Calculated properties

A neutral P vacancy defect (Vac_P) (next to 4 Al) in GaAl₄P₅ (No. 82) (calculated in a cell of 30 atoms) was studied in PBE, where its net spin magnetisation per cell equals 0.999 Bohr magnetons and its maximum spin magnetic moment on a single atom equals 0.036 Bohr magnetons.
The (101̄0) face of wurtzite AlN (No. 186) (10.7 Å thick film) was studied in HSE06@PBE, where its theoretical minimum direct energy gap equals 4.062 eV. When bulk AlN (2H, P63mc) is measured, the band gap is 6.2 eV (direct).
Within r²SCAN+D3(BJ), ZnSnO₃ (No. 155) is found to have a heat of formation of -1.8 eV atom⁻¹.
The (112̄0) face of MgZn₄SSe₄ (No. 160) (6.1 Å thick film) was studied in PET-OMat-S (machine-learned potential), where its surface energy γ equals 0.4 J m⁻².
Th₂SeS₅ (No. 6) was studied in rVV10, where its harmonic mean of the directional hole effective masses equals 1.273 mₑ.
Within optB88-vdW, a neutral Mo-on-W antisite in WMoN2 (P63/mmc) (32-atom cell) is found to have a near-Fermi-level density of states (DOS, window half-width ≈ 0.4 eV) of 0.402 states/eV per atom.
Within r2SCAN, HfTi₃ (No. 194) is found to have an a-axis lattice constant of 6.025 Å, a lattice constant c of 4.724 Å, a density ρ of 7.203 g/cm³, an average nearest-neighbour interatomic distance of 2.918 Å and a shortest interatomic distance d_min of 2.902 Å.
Within PBEsol, Cd substituting for In in HgIn2 (I4/mmm) (25% Cd) (remark: doubtful) is found to have an a-axis lattice constant of 3.304 Å and a lattice constant c of 13.11 Å.
ZrTiS6 (Pm) was studied in LDA, where its theoretical minimum direct energy gap equals 0.516 eV.
Within PBE, a slab cut parallel to the (110) plane of ScRu (thickness ≈ 9 Å, Hf substituted for the outermost Sc) is found to have an electron work function of 4.3 eV.
Mg₅S₄Te (No. 119) was studied in PBEsol, where its heat of formation equals -1.3 eV atom⁻¹.
Within PBE, the (001) face of Ni (No. 225) (8.7 Å thick film) is found to have a near-Fermi-level density of states (DOS, window half-width ≈ 0.2 eV) of 1.645 states/eV per atom, a spin polarization near EF of -79.88 % and a maximum spin magnetic moment on a single atom of 0.779 Bohr magnetons.